Computed values

compound & space group & method & remark & highest-frequency Γ mode without LO–TO splitting [cm^-1] \\
\hline
Al2 Ga2 N1 P3 & R3m & PBEsol & without LO-TO splitting & 580 \\